Computed values

Compound & System & Method & Remark & Result \\
\hline
shorted capacitor of wurtzite Al0.67Sc0.33N (0001) on Pt(111) and under Nb-ended NbN(111) & 8 cation planes thick, ordered alloy with zigzag chains of the rarer cation, fcc Pt and rock-salt NbN strained to fit the film, abrupt single-domain model, polarized away from the top interface, at the interface that the polarization points away from & r²SCAN+rVV10 & not checked against measurements; the top electrode is strained by up to 5.0% & interface distance d from the film's terminal cations to the electrode's first atomic layer 2.62 Å; rumpling of the electrode's first atomic plane 0.06 Å; Q_Bader/A of the electrode's nearer half 4.09 e/nm²; avg. Bader charge, outermost film N -2.08 e; maximum height of the film's N atoms above its outermost cation plane 0.58 Å \\
O-terminated IrO2(100) / Hf0.5Zr0.5O2 (001) (monoclinic, space group P21/c) / O-terminated IrO2(100) capacitor with shorted electrodes & 8 cation planes thick, ordered alloy, clamped to the polar phase's lattice, twofold axis a along the polar phase's long axis, rutile IrO2 strained to fit the film, abrupt single-domain model, at the wider of its two interfaces & r²SCAN+rVV10 & not checked against measurements; the film reconstructed here & interface distance d from the film's terminal cations to the electrode's first atomic layer 1.81 Å; rumpling of the electrode's first atomic plane 0.55 Å; Q_Bader/A of the electrode's nearer half -1.36 e/nm²; avg. Bader charge, outermost film O -1.16 e; maximum height of the film's O atoms above its outermost cation plane 1.22 Å \\
shorted capacitor of tetragonal (P4mm) PbTiO3 (001) on SrO-ended SrRuO3(001) and under Al(001) & 17 cation planes thick, ending in TiO2, cubic perovskite SrRuO3 and fcc Al strained to fit the film, abrupt single-domain model, polarized away from the top interface, at the interface that the polarization points toward & r²SCAN+rVV10 & not checked against measurements; an electrode reconstructed & interface distance d from the film's terminal cations to the electrode's first atomic layer 1.94 Å; rumpling of the electrode's first atomic plane 0.30 Å; Q_Bader/A of the electrode's nearer half -0.59 e/nm²; avg. Bader charge, outermost film O -1.29 e; maximum height of the film's O atoms above its outermost cation plane -0.21 Å \\
short-circuited W(110)/Hf0.5Zr0.5O2(001)/W(110) capacitor with a polar Pca2_1 film & 8 cation planes thick, ordered alloy, bcc W strained to fit the film, abrupt single-domain model, polarization counted from cubic fluorite, with Pt in place of the metal of the electrode's first plane at its top interface, polarized toward the top interface, at the interface that the polarization points toward & r²SCAN+rVV10 & not checked against measurements; an electrode reconstructed; the film reconstructed here & interface distance d from the film's terminal cations to the electrode's first atomic layer 2.57 Å; rumpling of the electrode's first atomic plane 0.14 Å; Q_Bader/A of the electrode's nearer half -2.69 e/nm²; avg. Bader charge, outermost film O -1.25 e; maximum height of the film's O atoms above its outermost cation plane 0.40 Å \\
short-circuited Mo(110)/ZrO2(001)/Mo(110) capacitor with a polar Pca2_1 film & 10 cation planes thick, bcc Mo strained to fit the film, abrupt single-domain model, polarization counted from cubic fluorite, at the interface that the polarization points toward & r²SCAN+rVV10 & not checked against measurements; the film reconstructed here & interface distance d from the film's terminal cations to the electrode's first atomic layer 2.57 Å; rumpling of the electrode's first atomic plane 0.32 Å; Q_Bader/A of the electrode's nearer half 0.45 e/nm²; avg. Bader charge, outermost film O -1.26 e; maximum height of the film's O atoms above its outermost cation plane 1.14 Å \\
a shorted capacitor of tetragonal (P4mm) KNbO3 (001) between V(001) electrodes & 16 cation planes thick, ending in NbO2 below and KO above, bcc V strained to fit the film, abrupt single-domain model, polarized away from the top interface, at the interface that the polarization points toward & r²SCAN+rVV10 & not checked against measurements; the electrode is strained by up to 5.8% & interface distance d from the film's terminal cations to the electrode's first atomic layer 1.92 Å; rumpling of the electrode's first atomic plane 0.00 Å; Q_Bader/A of the electrode's nearer half 4.05 e/nm²; avg. Bader charge, outermost film O -1.26 e; maximum height of the film's O atoms above its outermost cation plane -0.04 Å \\
MFM capacitor at V = 0 (film: Pca21 Hf0.5Zr0.5O2 (001), both electrodes: TiN (111) with Ti termination) & 8 cation planes thick, ordered alloy, rock-salt TiN strained to fit the film, abrupt single-domain model, polarization counted from cubic fluorite, with Ru in place of the metal of the electrode's first plane at its top interface, polarized away from the top interface, at the interface that the polarization points away from & r²SCAN+rVV10 & not checked against measurements; the film became distorted at an interface; the film reconstructed here & interface distance d from the film's terminal cations to the electrode's first atomic layer 2.67 Å; rumpling of the electrode's first atomic plane 0.33 Å; Q_Bader/A of the electrode's nearer half 2.89 e/nm²; avg. Bader charge, outermost film O -1.23 e; maximum height of the film's O atoms above its outermost cation plane 1.50 Å \\
a shorted capacitor of polar (Pca21) ZrO2 (001) between Ti-ended TiN(111) electrodes & 8 cation planes thick, rock-salt TiN strained to fit the film, abrupt single-domain model, polarization counted from cubic fluorite, with 1/2 O added and 1/2 H added for each outermost cation at its top interface, polarized away from the top interface, at the interface that the polarization points toward & r²SCAN+rVV10 & not checked against measurements; the film reconstructed here & interface distance d from the film's terminal cations to the electrode's first atomic layer 2.60 Å; rumpling of the electrode's first atomic plane 0.29 Å; Q_Bader/A of the electrode's nearer half 5.75 e/nm²; avg. Bader charge, outermost film O -1.42 e; maximum height of the film's O atoms above its outermost cation plane 1.51 Å \\
short-circuited Ru(0001)/HfO2(111)/Ru(0001) capacitor with a polar Pca2_1 film & 6 cation planes thick, hcp Ru strained to fit the film, abrupt single-domain model, polarization counted from cubic fluorite, with 1/2 O removed and 1/2 N added for each outermost cation at its top interface, polarized toward the top interface, at the interface that the polarization points away from & r²SCAN+rVV10 & not checked against measurements & interface distance d from the film's terminal cations to the electrode's first atomic layer 2.89 Å; rumpling of the electrode's first atomic plane 0.14 Å; Q_Bader/A of the electrode's nearer half 1.17 e/nm²; avg. Bader charge, outermost film O -1.24 e; maximum height of the film's O atoms above its outermost cation plane 0.97 Å \\
metal–insulator–metal stack (P42/nmc Hf0.5Zr0.5O2 (100) film, TaN (111) electrodes with Ta termination, short-circuited) & 8 cation planes thick, ordered alloy, clamped to the polar phase's lattice, pseudocubic indices, fourfold axis in the plane along the polar phase's long axis, rock-salt TaN strained to fit the film, abrupt single-domain model, at the narrower of its two interfaces & r²SCAN+rVV10 & not checked against measurements; some inner layers became distorted; an electrode reconstructed; the film reconstructed here & interface distance d from the film's terminal cations to the electrode's first atomic layer 2.70 Å; rumpling of the electrode's first atomic plane 0.53 Å; Q_Bader/A of the electrode's nearer half 3.59 e/nm²; avg. Bader charge, outermost film O -1.35 e; maximum height of the film's O atoms above its outermost cation plane 1.54 Å \\
parallel-plate capacitor of wurtzite-type Al0.67Sc0.33N(0001) with both Mo(110) plates grounded & 8 cation planes thick, ordered alloy with zigzag chains of the rarer cation, bcc Mo strained to fit the film, abrupt single-domain model, with Hf in place of all the outermost cations at its top interface, polarized away from the top interface, at the interface that the polarization points toward & r²SCAN+rVV10 & not checked against measurements & interface distance d from the film's terminal cations to the electrode's first atomic layer 2.59 Å; rumpling of the electrode's first atomic plane 0.41 Å; Q_Bader/A of the electrode's nearer half -3.24 e/nm²; avg. Bader charge, outermost film N -2.21 e; maximum height of the film's N atoms above its outermost cation plane -0.35 Å \\
shorted thin-film capacitor of wurtzite-structured Zn0.67Mg0.33O(0001) with Si-terminated NiSi2(111) as top and bottom electrodes & 8 cation planes thick, ordered alloy with zigzag chains of the rarer cation, fluorite-type NiSi2 strained to fit the film, abrupt single-domain model, at the interface that the polarization points away from & r²SCAN+rVV10 & not checked against measurements & interface distance d from the film's terminal cations to the electrode's first atomic layer 2.39 Å; rumpling of the electrode's first atomic plane 0.15 Å; Q_Bader/A of the electrode's nearer half 4.49 e/nm²; avg. Bader charge, outermost film O -1.51 e; maximum height of the film's O atoms above its outermost cation plane 0.74 Å \\